DFT results

perovskite BaTiO3:La,Ga (4 La_Ba + 4 Ga_Ti per 8 f.u.), one quasi-random cell, stress-free; r2SCAN+rVV10 (remark: not checked against measurements); energy with respect to 0.5 BaTiO3 + 0.5 LaGaO3 in their perovskite phases: 49.3 meV per formula unit